DFT results

With ωB97M-V//ωB97X-D3(BJ), we obtain for gaseous Co(Me-amd)(C2H5) (Me-amd: N,N'-dimethylacetamidinate) (remark: a ground state's spin is unsure) an energy of the doublet relative to the quartet of 26.5 kJ mol⁻¹.